formula & space group & system & method & ²⁷Al nuclear quadrupole coupling constant (NQCC) [MHz] & asymmetry parameter of the electric-field-gradient (EFG) tensor & site spin magnetisation (Voronoi-cell integration) [electrons] & net s-electron spin within the atom's projector augmented-wave sphere [electrons] & site-projected net spin of p character (PAW sphere) [electrons] & d contribution to the site's PAW-sphere spin magnetisation [electrons] \\
\hline
wurtzite AlN & P63mc & B on Al's site next to Mg on Al's site, charge +1, spin 1, about Cs symmetry, nucleus: Al with 4 N at 1.87 to 1.92 Å, 1.92 Å from the atom with the most spin & HSE06 hybrid DFT & 5.57 & 0.06 & 0.002 & -0.003 & -0.005 & 0.004 \\